First-principles data

HSE06 ΔSCF on r2SCAN+rVV10 geometries run on α-cristobalite SiO2(101) with 4.9 single silanols per nm², C atom (in C6H16MoN3; bonded to 3 H and C; one of 3 alike) of the adsorbed product of the step O-Mo(NtBu)2(NMe2)* → O-Mo(NtBu)(NMe2)(NH)* + Me2C=CH2 (earlier: Mo(NtBu)2(NMe2)2 binds at O-H and loses NMe2 as HNMe2), coverage 0.61 per nm² (remark: its lab check passed, but had no case like this; the product may have lower forms) finished: C 1s core ionization energy (relative to the vacuum level of the surface with no adsorbate, calibrated using one experimental peak) = 290.36 eV
r2SCAN ΔSCF on r2SCAN+rVV10 geometries run on bare Mo(110), C atom (bonded to 3 H and Pt) of intact adsorbed Pt(MeCp)Me3, coverage 0.89 per nm² (remark: its lab check passed, but had no case like this; partly dissociated, with a bond stretched by over 18%) finished: Fermi-referenced C 1s XPS binding energy calibrated to a single measured peak = 283.38 eV